Simulation summary

formula, symmetry, case, method, remark, phonon cutoff energy [meV]
Ca2Ir2Cu, Immm, -, PBEsol + spin-orbit coupling, -, 31
ScPdGe, P6̄2m, -, DFT-r2SCAN, -, 32
Ta₈W, I4/mmm, -, PBEsol + spin-orbit coupling, -, 22
TaNi2, I4/mmm, -, DFT-r2SCAN, -, 34
Sc5Si3, P63/mcm, -, DFT-r2SCAN, -, 43
Ca₂Rh₂Al, Immm, -, DFT-r2SCAN, -, 46
HfMoP, P6̄2m, -, DFT-r2SCAN, -, 56
Fe2P-type Pd₂Ge, -, -, DFT-r2SCAN, -, 33
Rh5Zn4Ga, P4/mmm, -, DFT-r2SCAN, -, 32
CaCuIn₂, Cmcm, -, DFT-r2SCAN, -, 24
half-Heusler MgPdSb, -, -, PBEsol + spin-orbit coupling, -, 29
ScHfB₄, P6/mmm, -, PBEsol + spin-orbit coupling, -, 100
Ta₂MoRh, Fm3̄m, -, DFT-r2SCAN, -, 29
CrB-type YSi, -, -, DFT-r2SCAN, -, 42
wurtzite MgTe, -, holes, PBEsol on HSE06 bands + spin-orbit coupling, -, 36
InAl₃N₄, Cm, holes, PBEsol on HSE06 bands + spin-orbit coupling, The mobility isn't shown to be converged with the carriers' mesh of wavevectors; The conductivity mass isn't shown to be converged with the carriers' mesh of wavevectors, 106
CaNiAl₉, P6₃/mmc, -, DFT-r2SCAN, -, 45
Cu₃Ag, P4/nmm, -, DFT-r2SCAN, -, 30
CsCl-type CaPd, -, -, DFT-r2SCAN, -, 29
Sc₃P₂Te, P6₃/mmc, -, DFT-r2SCAN, -, 44
TaNbC₂, P4/mmm, -, PBEsol + spin-orbit coupling, -, 84
Mo₃B₂, P4/mbm, -, DFT-r2SCAN, -, 78
L12-ordered CuAu₃, -, -, DFT-r2SCAN, -, 23
HfTi₂O, Cmmm, -, DFT-r2SCAN, -, 69
RhPtSb₂, P3̄m1, -, PBEsol + spin-orbit coupling, -, 28
Zr₃Rh, Cmcm, -, DFT-r2SCAN, -, 25
CrB-type YGe, Cmcm, -, DFT-r2SCAN, -, 27
HfMo2, Fd-3m, -, PBEsol + spin-orbit coupling, -, 42
Cu₆AlGe, Pmm2, -, DFT-r2SCAN, -, 39
Pd₈In₂S, P4/mmm, -, DFT-r2SCAN, -, 34
Sc₃CuO, Cmcm, -, DFT-r2SCAN, -, 48
perovskite Sc₃AlN, -, -, DFT-r2SCAN, -, 65